{"compound": "InGaZnO4 quenched into the amorphous state at 270 K ps⁻¹", "system": "O atom (bonded to 2 In and 2 Zn; 3.57 Å from the defect) at an O vacancy holding one H (charge +1; as H on metal; the missing O was bonded to 1 In, 1 Ga and 2 Zn; nearest metals Ga at 1.9 Å, In at 2.2 Å, Zn at 2.3 Å, Zn at 2.5 Å and Zn at 3.6 Å)", "method": "r²SCAN", "remark": "not checked against measurements; a learned potential made the glass; includes a lasting rearrangement of the glass; without the cell's charged background, about 0.2 eV higher per unit of positive charge; with the core hole its sign may differ", "initial-state O 1s binding-energy shift (relative to its element's mean in the defect-free film) [eV]": -0.26, "initial-state O 1s binding-energy shift (relative to the same atom without the defect) [eV]": -0.24}
{"compound": "amorphous In-Ga-Zn oxide (In:Ga:Zn = 3:1:2)", "system": "O atom (bonded to 1 In and 2 Ga; 2.91 Å from the defect) at an O vacancy (charge 0; the missing O was bonded to 1 In, 1 Ga and 2 Zn; nearest metals Ga at 1.7 Å, Zn at 1.8 Å, Zn at 1.9 Å, In at 2.6 Å and Ga at 3.3 Å)", "method": "r²SCAN", "remark": "not checked against measurements; a learned potential made the glass; with the core hole its sign may differ", "initial-state O 1s binding-energy shift (relative to its element's mean in the defect-free film) [eV]": 0.29, "initial-state O 1s binding-energy shift (relative to the same atom without the defect) [eV]": 0.20}
{"compound": "non-crystalline In-Ga oxide of metal composition In:Ga = 2:1", "system": "O atom (bonded to 2 In and 1 Ga; 2.65 Å from the defect) at an O vacancy holding one H (charge +1; as H on metal; the missing O was bonded to 3 In and 1 Ga; nearest metals In at 2.1 Å, Ga at 2.1 Å, In at 2.4 Å, In at 2.6 Å and In at 3.3 Å)", "method": "r²SCAN", "remark": "not checked against measurements; a learned potential made the glass; without the cell's charged background, about 0.2 eV higher per unit of positive charge; with the core hole its sign may differ", "initial-state O 1s binding-energy shift (relative to its element's mean in the defect-free film) [eV]": -0.38, "initial-state O 1s binding-energy shift (relative to the same atom without the defect) [eV]": -0.01}
{"compound": "amorphous oxide with a metal composition of In:Ga:Zn = 2:1:1", "system": "O atom (bonded to 3 In and 1 Ga; 3.33 Å from the defect) at an O vacancy holding two H (charge 0; as two H on metals; the missing O was bonded to 3 In and 1 Zn; nearest metals In at 2.0 Å, In at 2.2 Å, In at 2.3 Å, Zn at 3.1 Å and Ga at 3.6 Å)", "method": "r²SCAN", "remark": "not checked against measurements; a learned potential made the glass; with the core hole its sign may differ", "initial-state O 1s binding-energy shift (relative to its element's mean in the defect-free film) [eV]": 0.36, "initial-state O 1s binding-energy shift (relative to the same atom without the defect) [eV]": 0.15}
{"compound": "amorphous In-Ga-Zn oxide (In:Ga:Zn = 1:1:4)", "system": "O atom (bonded to 1 Ga and 3 Zn; 3.09 Å from the defect) at interstitial H (charge +1; as a hydroxyl; nearest metals Zn at 2.3 Å, Ga at 2.4 Å, Ga at 2.7 Å, Zn at 2.8 Å and Zn at 3.2 Å)", "method": "r²SCAN", "remark": "not checked against measurements; a learned potential made the glass; includes a lasting rearrangement of the glass; without the cell's charged background, about 0.2 eV higher per unit of positive charge; with the core hole its sign may differ", "initial-state O 1s binding-energy shift (relative to its element's mean in the defect-free film) [eV]": 0.35, "initial-state O 1s binding-energy shift (relative to the same atom without the defect) [eV]": 0.06}
{"compound": "non-crystalline In-Ga oxide of metal composition In:Ga = 3:1", "system": "O atom (bonded to 3 In; 3.64 Å from the defect) at an O vacancy (charge +2; the missing O was bonded to 3 In and 1 Ga; nearest metals In at 2.2 Å, Ga at 2.3 Å, In at 2.3 Å, In at 2.8 Å and Ga at 3.1 Å)", "method": "r²SCAN", "remark": "not checked against measurements; a learned potential made the glass; without the cell's charged background, about 0.2 eV higher per unit of positive charge; with the core hole its sign may differ", "initial-state O 1s binding-energy shift (relative to its element's mean in the defect-free film) [eV]": 0.03, "initial-state O 1s binding-energy shift (relative to the same atom without the defect) [eV]": 0.07}
{"compound": "amorphous oxide with a metal composition of In:Ga:Zn = 10:1:1", "system": "O atom (bonded to 4 In; 3.28 Å from the defect) at an O vacancy (charge 0; the missing O was bonded to 3 In; nearest metals In at 1.5 Å, In at 1.9 Å, In at 2.6 Å, In at 3.0 Å and In at 3.5 Å)", "method": "r²SCAN", "remark": "not checked against measurements; a learned potential made the glass; with the core hole its sign may differ", "initial-state O 1s binding-energy shift (relative to its element's mean in the defect-free film) [eV]": -0.10, "initial-state O 1s binding-energy shift (relative to the same atom without the defect) [eV]": -0.05}
{"compound": "Ga2O3 in the amorphous state", "system": "O atom (bonded to 3 Ga; 2.62 Å from the defect) at interstitial H (charge +1; as a hydroxyl; nearest metals Ga at 2.2 Å, Ga at 2.3 Å, Ga at 2.6 Å, Ga at 2.9 Å and Ga at 2.9 Å)", "method": "r²SCAN", "remark": "not checked against measurements; a learned potential made the glass; includes a lasting rearrangement of the glass; without the cell's charged background, about 0.2 eV higher per unit of positive charge; with the core hole its sign may differ", "initial-state O 1s binding-energy shift (relative to its element's mean in the defect-free film) [eV]": -0.22, "initial-state O 1s binding-energy shift (relative to the same atom without the defect) [eV]": 0.20}
{"compound": "amorphous oxide with a metal composition of In:Ga:Zn = 5:1:6", "system": "O atom (bonded to 2 In and 1 Ga; 3.99 Å from the defect) at an O vacancy (charge +2; the missing O was bonded to 4 In; nearest metals In at 1.7 Å, In at 2.1 Å, In at 2.3 Å, In at 2.5 Å and Zn at 3.2 Å)", "method": "r²SCAN", "remark": "not checked against measurements; a learned potential made the glass; includes a lasting rearrangement of the glass; without the cell's charged background, about 0.2 eV higher per unit of positive charge; with the core hole its sign may differ", "initial-state O 1s binding-energy shift (relative to its element's mean in the defect-free film) [eV]": -0.29, "initial-state O 1s binding-energy shift (relative to the same atom without the defect) [eV]": -0.11}
{"compound": "non-crystalline In-Ga oxide of metal composition In:Ga = 1:1", "system": "O atom (bonded to 2 In and 2 Ga; 2.88 Å from the defect) at interstitial H (charge -1; as H on metal; nearest metals Ga at 1.6 Å, Ga at 2.0 Å, Ga at 2.8 Å, In at 3.2 Å and In at 3.2 Å)", "method": "r²SCAN", "remark": "not checked against measurements; a learned potential made the glass; usually not the lowest form at this charge; without the cell's charged background, about 0.2 eV higher per unit of positive charge; with the core hole its sign may differ", "initial-state O 1s binding-energy shift (relative to its element's mean in the defect-free film) [eV]": 0.49, "initial-state O 1s binding-energy shift (relative to the same atom without the defect) [eV]": -0.07}
{"compound": "amorphous oxide with a metal composition of In:Ga:Zn = 1:3:2", "system": "O atom (bonded to 2 In and 1 Ga; 3.69 Å from the defect) at an O vacancy (charge 0; the missing O was bonded to 2 Ga and 1 Zn; nearest metals Ga at 1.6 Å, Ga at 1.7 Å, Zn at 1.8 Å, Ga at 3.7 Å and Zn at 3.9 Å)", "method": "r²SCAN", "remark": "not checked against measurements; a learned potential made the glass; with the core hole its sign may differ", "initial-state O 1s binding-energy shift (relative to its element's mean in the defect-free film) [eV]": -0.84, "initial-state O 1s binding-energy shift (relative to the same atom without the defect) [eV]": 0.06}
{"compound": "amorphous oxide with a metal composition of In:Ga:Zn = 1:4:1", "system": "O atom (bonded to 3 Ga; to 1 In and 3 Ga without the defect; 3.33 Å from the defect) at interstitial H (charge -1; as a hydroxyl; nearest metals Ga at 2.6 Å, In at 2.7 Å, In at 2.8 Å, In at 2.9 Å and Zn at 2.9 Å)", "method": "r²SCAN", "remark": "not checked against measurements; a learned potential made the glass; metals trap two of the electrons, and in HSE06 such forms are almost never as stable as charge +1; includes a lasting rearrangement of the glass; without the cell's charged background, about 0.2 eV higher per unit of positive charge; with the core hole its sign may differ", "initial-state O 1s binding-energy shift (relative to its element's mean in the defect-free film) [eV]": 0.44, "initial-state O 1s binding-energy shift (relative to the same atom without the defect) [eV]": -0.09}
{"compound": "amorphous In-Zn oxide (In:Zn = 5:1)", "system": "O atom (bonded to 3 In and 1 Zn; 3.60 Å from the defect) at interstitial H (charge +1; as a hydroxyl; nearest metals Zn at 2.6 Å, In at 2.7 Å, Zn at 2.8 Å, In at 2.9 Å and In at 3.2 Å)", "method": "r²SCAN", "remark": "not checked against measurements; a learned potential made the glass; without the cell's charged background, about 0.2 eV higher per unit of positive charge; with the core hole its sign may differ", "initial-state O 1s binding-energy shift (relative to its element's mean in the defect-free film) [eV]": 0.10, "initial-state O 1s binding-energy shift (relative to the same atom without the defect) [eV]": 0.08}
{"compound": "amorphous oxide with a metal composition of In:Ga:Zn = 1:2:1", "system": "O atom (bonded to 1 In, 2 Ga and 1 Zn; 3.17 Å from the defect) at an O vacancy holding one H (charge +1; as H on metal; the missing O was bonded to 3 Ga; nearest metals Ga at 1.9 Å, Ga at 2.3 Å, Ga at 2.3 Å, Zn at 2.5 Å and Ga at 3.4 Å)", "method": "r²SCAN", "remark": "not checked against measurements; a learned potential made the glass; without the cell's charged background, about 0.2 eV higher per unit of positive charge; with the core hole its sign may differ", "initial-state O 1s binding-energy shift (relative to its element's mean in the defect-free film) [eV]": 0.09, "initial-state O 1s binding-energy shift (relative to the same atom without the defect) [eV]": -0.03}
{"compound": "amorphous In-Ga-Zn oxide (In:Ga:Zn = 2:2:1)", "system": "O atom (neighbours Zn at 1.98 Å (which has 4 O), In at 2.11 Å (5 O), Zn at 2.12 Å (5 O), In at 2.27 Å (6 O)), defect-free, quenched sample 4", "method": "r²SCAN", "remark": "not checked against measurements; a learned potential made the glass", "initial-state O 1s binding-energy shift (relative to its element's mean in the defect-free film) [eV]": -0.51}
{"compound": "non-crystalline Ga-Zn oxide of metal composition Ga:Zn = 1:1", "system": "O atom (bonded to 2 Ga and 2 Zn; to 2 Ga and 1 Zn without the defect; 2.69 Å from the defect) at an O vacancy (charge +2; the missing O was bonded to 1 Ga and 3 Zn; nearest metals Zn at 2.0 Å, Zn at 2.3 Å, Zn at 2.5 Å, Ga at 3.2 Å and Ga at 3.2 Å)", "method": "r²SCAN", "remark": "not checked against measurements; a learned potential made the glass; includes a lasting rearrangement of the glass; without the cell's charged background, about 0.2 eV higher per unit of positive charge; with the core hole its sign may differ", "initial-state O 1s binding-energy shift (relative to its element's mean in the defect-free film) [eV]": 0.77, "initial-state O 1s binding-energy shift (relative to the same atom without the defect) [eV]": 0.87}
{"compound": "amorphous oxide with a metal composition of In:Ga:Zn = 1:1:2", "system": "O atom (bonded to 1 In, 1 Ga and 2 Zn; 3.41 Å from the defect) at interstitial H (charge -1; as a hydroxyl; nearest metals Zn at 2.6 Å, Zn at 2.6 Å, Ga at 2.6 Å, Ga at 2.6 Å and In at 2.9 Å)", "method": "r²SCAN", "remark": "not checked against measurements; a learned potential made the glass; metals trap two of the electrons, and in HSE06 such forms are almost never as stable as charge +1; includes a lasting rearrangement of the glass; without the cell's charged background, about 0.2 eV higher per unit of positive charge; with the core hole its sign may differ", "initial-state O 1s binding-energy shift (relative to its element's mean in the defect-free film) [eV]": -0.19, "initial-state O 1s binding-energy shift (relative to the same atom without the defect) [eV]": -0.09}
{"compound": "In2O3 in the amorphous state", "system": "O atom (bonded to 3 In; 3.61 Å from the defect) at interstitial H (charge -1; as a hydroxyl; nearest metals In at 2.7 Å, In at 2.8 Å, In at 2.9 Å, In at 3.0 Å and In at 3.1 Å)", "method": "r²SCAN", "remark": "not checked against measurements; a learned potential made the glass; it may ionize in a larger cell; metals trap two of the electrons, and in HSE06 such forms are almost never as stable as charge +1; without the cell's charged background, about 0.2 eV higher per unit of positive charge; with the core hole its sign may differ", "initial-state O 1s binding-energy shift (relative to its element's mean in the defect-free film) [eV]": -0.29, "initial-state O 1s binding-energy shift (relative to the same atom without the defect) [eV]": -0.01}